Formula & Symmetry & Functional & States at Fermi level with spin-orbit coupling [per eV per atom] \\
\hline
NaZn4Sb3 & P63/mmc & r2SCAN & 0.03 \\